First-principles data

C5H5N adsorbed on clean Ni(100) (adsorbed without dissociation, 1.04/nm²) was studied in r2SCAN+rVV10, where its shortest interfacial C-Ni bond, adsorbate C to substrate Ni equals 2.00 Å, its shortest interfacial N-Ni bond, adsorbate N to substrate Ni equals 1.92 Å, its largest adsorption-induced change in C-C bond length equals 0.055 Å and its largest-magnitude change in C-N bond length on adsorption (signed) equals 0.048 Å.